{"formula": "Pb2TeS", "sg": "P4/mmm", "case": "(110) surface, 6.3 Å film", "xc": "DFT (PBEsol)", "surface energy γ [J/m²]": 0.1}